HSE06 hybrid DFT predicts that CoSc2VN4 (P-1, No. 2) has a calculated band gap E_g of 0.00 eV.
r2SCAN meta-GGA predicts that MgSiO3 (C2/m, No. 12) has a formation energy from the elements of -2.82 eV atom⁻¹. Experiment gives MgSiO3 (phase not stated) a formation enthalpy of -369.89 kcal/mol, or -3.208 eV/atom (298.15 K).